Calculated properties

[LAK on r2SCAN geometries] amorphous oxide of In and Ga in the atomic ratio 1:2, In atom (bonded to 4 O and 1 H; to 5 O without the defect; 2.26 Å from the defect) at an O vacancy holding one H (charge +1; as H on metal; the missing O was bonded to 1 In and 3 Ga; nearest metals Ga at 1.9 Å, Ga at 1.9 Å, Ga at 2.2 Å, In at 2.3 Å and Ga at 3.4 Å) (remark: such values missed their lab check, which had only other elements; a learned potential made the glass): ¹¹⁵In quadrupolar coupling constant C_Q = 124 MHz
[HSE06 at r2SCAN's lattice] monoclinic ZrO2 (P21/c), Ca on Zr's site next to Si on Zr's site, charge -2, C1 symmetry, local vibrational mode: the highest of 3, mainly a stretch of O-Si (remark: its lab check passed, but had no case like this): harmonic vibrational frequency = 978 1/cm
[RPBE//rev-vdW-DF2] Zn(C₂H₅)₂Cl* fragmentation step giving Zn(C₂H₅)Cl* + C₂H₅* on an W(110) slab (remark: a bond is so stretched that an adsorbate may be little more than its pieces; the path may not begin at the reactant's pose; a reactant or product has no intact minimum; further bonds break past the saddle): activation energy (E_a) relative to the adsorbed reactant state = 0.04 eV
[transition-state theory on r2SCAN+rVV10] vitreous Al₃O₃N, reaction Al-O + H2 → Al-H + H-O of one molecule with one Al-O bond, one representative bond, length 1.79 Å, reacting Al center with 2 O and 2 N neighbors, departing O with 3 Al at 119° and 139° relative to the bond (remark: not checked against measurements; a learned potential made the glass; other bonds change too; the search is unsure in glasses with a metal; includes the molecule's move from another atom, where it may react more easily; rough, as the saddle's unstable mode wasn't resolved; the attacked bond doesn't fully break; no tunnelling or back reaction): intrinsic rate constant at 400 °C with the molecule in place at the bond (log10 of the value in s⁻¹) = 0.9, intrinsic rate constant at 900 °C with the molecule in place at the bond (log10 of the value in s⁻¹) = 6.0
[r2SCAN] Al₂MgO₄ spinel, Ti substitutional on Mg (remark: the spin is unsure): unpaired electron count at charge +2 = 0.0, unpaired electron count at charge +1 = 1, unpaired electron count at charge 0 = 2, Ti local moment for q = +1 (PAW sphere) = 0.91 Bohr magnetons, Ti local moment for q = 0 (PAW sphere) = 1.72 Bohr magnetons
[LAK ΔSCF on r2SCAN geometries] amorphous oxide of Ga and Zn in the atomic ratio 1:2, Ga atom (with a share of the trapped electrons; neighbours O at 1.83, 1.89 and 1.96 Å; nearest metal Zn at 2.55 Å; 1.4 Å from the defect) at an O vacancy (charge 0; the missing O was bonded to 1 Ga and 3 Zn; nearest metals Ga at 1.4 Å, Zn at 1.6 Å, Zn at 2.2 Å, Zn at 2.3 Å and Zn at 3.2 Å) (remark: not checked against measurements; a learned potential made the glass): Ga 2p core-level binding energy shift relative to the Ga average in the defect-free film = -1.10 eV
[CCSD(T)//ωB97X-D3(BJ)] cleavage of the Fe(CO)₂(N₂)–CO bond in gas-phase Fe(CO)₃(N₂) (remark: not checked against measurements; some of this molecule's thresholds have a large triples correction; spin-contaminated; a ground state's spin is unsure): bond dissociation energy at 0 K = 1.52 eV
[PBEsol ΔSCF on r2SCAN+rVV10 geometries] clean monoclinic HfO₂(001) slab, F atom (bonded to Mo; F-Mo 1.81 Å; one of 2 alike) of intact adsorbed MoF6, areal coverage of 0.95 per square nanometer (remark: not checked against measurements; the surface is metastable, as it has a lower form; partly dissociated, with a bond stretched by over 18%; at best metastable, as a reacted form is lower; a bond of the surface opens; less sure, as electrons probably drifted into a level that the hole pulls down): chemical shift ΔE_b of the fluorine 1s binding energy relative to fluorine bonded to molybdenum in MoF₆ vapour = -1.86 eV
[PBEsol on r2SCAN geometries] an extra Ru atom in amorphous TiSi2O6, mean over cells' lowest sites (remark: not checked against measurements; a learned potential made the glass; this method may prefer other sites): charge-state transition level (+2/0) referenced to the VBM = 2.23 eV
[transition-state theory on r2SCAN+rVV10 with PBEsol's prefactor] single Au atom adsorbed at the B step edge (triangular microfacet) of Rh(111) (remark: this method missed its lab check on barriers; the slab's magnetism may be an artefact; only a scale, as the barrier is under 3 kT): Γ_hop per path on the terrace at 400 °C = 1.1e+11 s⁻¹
[r2SCAN-D4/SMD//B3LYP-D4 with no outer waters and a literature proton hydration energy] aqueous-phase conversion of [TeO(H₃SiO₄)(OH)₄]⁻ to [TeO₂(H₃SiO₄)(OH)₃]²⁻ with release of H⁺, ligand, in any protonation state: silicate (remark: the same calculation in ωB97M-V/SMD missed its lab check; the method's mean absolute error on like measurements is 4.0 log units): negative base-10 logarithm of the acid dissociation constant at 25 °C = 14.4
[transition-state theory on r2SCAN+rVV10 with RPBE's prefactor] a single Mo adatom on Co(0001) with Ag in a quarter of its top layer (remark: not checked against measurements; functionals disagree on its spin; the added element's arrangement is assumed; the prefactor is assumed, and may be tenfold off): adatom-surface atom exchange rate per path at 25 °C = 4.6e-07 s⁻¹, adatom-surface atom exchange rate per path at 100 °C = 0.0032 s⁻¹, adatom-surface atom exchange rate per path at 250 °C = 79 s⁻¹, adatom-surface atom exchange rate per path at 400 °C = 22000 s⁻¹
[transition-state theory on r2SCAN+rVV10] single adatom of W on Ru(0001) with one quarter of its top-layer sites taken by Pt (remark: not checked against measurements; the added element's arrangement is assumed): single-path hopping rate in the most favourable direction at 25 °C = 7.5e-11 s⁻¹, single-path hopping rate in the most favourable direction at 100 °C = 2.4e-06 s⁻¹, single-path hopping rate in the most favourable direction at 250 °C = 0.33 s⁻¹, single-path hopping rate in the most favourable direction at 400 °C = 240 s⁻¹
[rev-vdW-DF2] reaction Sc(MeCp)3* → Sc(MeCp)2* + (MeCp)* on Al/Sc-terminated Al3Sc(111) precovered with 6.9 CH3 per nm², surface cell area 2.03 nm² (remark: this method missed its lab check on clean surfaces' barriers; only an estimate, as no saddle converged): activation energy (E_a) relative to the adsorbed reactant state = 1.95 eV, apparent activation barrier, referenced to the gas-phase reactant = 1.37 eV
[HSE06+D3(BJ)//r2SCAN+rVV10] Ag_6/TiO₂(110) (rutile, clean surface), before reaction with the surface (remark: the same calculation in r2SCAN+rVV10 missed its lab check; the program warned about an electronic state; depends on the slab's thickness): heaped or upright minus flat-lying energy difference = -0.32 eV
[optB88-vdW//rev-vdW-DF2] reaction Ni(iPr-dad)2* → Ni(iPr-dad)* + iPr-dad* on Ni/Si-terminated NiSi(111) precovered with 3.9 CH3 per nm², 1.54 nm² cell, iPr-dad: 1,4-diisopropyl-1,4-diazabutadiene (remark: the same calculation in rev-vdW-DF2 missed its lab check on clean surfaces' barriers; the clean surface's value is doubtful; DFT didn't follow the whole path; it binds differently on the clean surface): ΔE_TS relative to the clean surface (gas-phase reference for both) = 2.21 eV
[HSE06] interstitial H near the Si(001)/SiO₂ interface, 1.2 Å into the Si from interface 1, bonded to 2 Si at charge +1, bonded to 1 Si at charge -1 (remark: one site in one model; a metastable level; this method missed its lab check): ε(+1/0) − E_VBM, Si = 0.78 eV, energy from the +1/0 defect level up to the conduction band minimum of silicon = 0.34 eV, (+1/0) charge transition level above the a-SiO₂ VBM = 4.38 eV, E_C − E_t (+1/0, a-SiO₂) = 3.09 eV, ε(0/-1) − E_VBM, Si = 0.65 eV, energy from the 0/-1 defect level up to the conduction band minimum of silicon = 0.48 eV
[LAK on r2SCAN geometries] amorphous mixed oxide of indium, gallium and zinc in the atomic proportions 3:1:2, Zn atom (bonded to 4 O; 4.00 Å from the defect) at an O vacancy holding one H (charge -1; as H on metal; the missing O was bonded to 1 In, 1 Ga and 2 Zn; nearest metals Ga at 2.0 Å, Zn at 2.1 Å, Zn at 2.1 Å, In at 2.5 Å and Ga at 3.3 Å) (remark: such values missed their lab check; a learned potential made the glass; it may ionize in a larger cell; metals trap two of the electrons, and in HSE06 such forms are almost never as stable as charge +1): ⁶⁷Zn quadrupole coupling constant (C_Q) = 22.3 MHz
[r2SCAN] amorphous oxide of In and Ga in the atomic ratio 2:1, O atom (bonded to 2 In and 1 Ga; 3.71 Å from the defect) at an O vacancy holding one H (charge -1; as H on metal; the missing O was bonded to 2 In and 1 Ga; nearest metals Ga at 1.9 Å, In at 2.2 Å, In at 2.3 Å, In at 3.0 Å and In at 3.6 Å) (remark: such values missed their lab check; a learned potential made the glass; it may ionize in a larger cell; metals trap two of the electrons, and in HSE06 such forms are almost never as stable as charge +1; includes a lasting rearrangement of the glass): ¹⁷O quadrupolar coupling constant C_Q = 4.54 MHz, asymmetry parameter of the nuclear quadrupole interaction = 0.17
[HSE06] α-quartz SiO₂ (P3₂21, trigonal), complex formed by a C substitutional on O and a Ga substitutional on Si, most stable configuration of each charge state (remark: the supercell may bias an open shell's anisotropy; not checked against measurements): lowest eigenvalue of the elastic dipole tensor in charge state -1, with the Fermi level at the VBM (positive for lattice expansion) = 0.7 eV, median eigenvalue of P_ij for q = -1 and E_F = E_v (positive = lattice expansion) = 3.5 eV, highest elastic dipole principal value for the defect with charge -1, Fermi level at the top of the valence band (expansion positive) = 9.2 eV
[LAK + defect scattering theory] CaSi2 (R-3m), interstitial N next to a vacancy of Ca, in a hole beside the vacant site (remark: not checked against measurements; less reliable, as a host atom has left its site; probably only metastable against splitting into two defects): average residual resistivity per at.% over crystal directions, dilute limit = 83.7 μΩ cm per at.%
[HSE06] rutile SnO2 (P42/mnm), In on Sn's site, charge +1, spin 1, about C2v symmetry, nucleus: Sn with 6 O at 2.00 to 2.17 Å, 2.17 Å from the atom with the most spin, mean of 2 alike (remark: the isotropic part lacks core polarization): isotropic component of the tin-119 hyperfine tensor = 59.8 MHz, anisotropic ¹¹⁹Sn hyperfine coupling constant b (A∥ = a + 2b) = 2.29 MHz
[HSE06] θ-Al₂O₃, complex formed by a Hf substitutional on Al and a N substitutional on O, charge -1, spin 1/2, on the Al site with 6 O at a mean 1.93 Å and the O site with 4 Al at a mean 1.93 Å, about Cs symmetry, nucleus: Al with 6 O at 1.83 to 2.02 Å, 4.44 Å from the atom with the most spin: e²qQ/h of ²⁷Al = -5.12 MHz, nuclear quadrupole coupling asymmetry η = 0.89, Voronoi spin population of the atom = 0.008 electrons, local s-channel spin population (PAW-sphere projection) = 0.004 electrons, atomic p spin population ρ_p (PAW sphere) = 0.003 electrons, N_d↑ − N_d↓ in the atom's PAW sphere = 0.001 electrons
[rev-vdW-DF2] the reaction Ir(EtCp)(chd)* + O* → Ir(cyclo[CH2CHCHCHCHCH])(EtCp)* + OH* on Ir(100), chd: 1,3-cyclohexadiene (remark: a lower path, on which other bonds change too, may exist): d_TS(C-H), breaking bond = 1.45 Å, d(H–O) at the transition state for the incipient bond = 1.15 Å, magnitude of the imaginary vibrational wavenumber at the saddle point, slab kept rigid = 1177 1/cm, transition-state net Bader charge of the adsorbate = -0.17 e, zero-point vibrational energy correction to the forward reaction barrier = -0.18 eV